{"formula": "Br6Hg2KNa", "sg": "R-3, no. 148", "case": "(11-20) face, 3.6 Å film", "xc": "r2SCAN", "electron affinity [eV]": 3.50}
{"formula": "brannerite O6Ti2U", "case": "(110) face, 3.4 Å film", "xc": "HISS", "electron affinity [eV]": 3.16}